Crystal & Symmetry & Theory & N(E) within ~0.2 eV of EF [states/eV per atom] & Average vF [10⁵ m/s] \\
\hline
IrCu2Al & P2/m & r2SCAN-L & 0.362 & 6.150 \\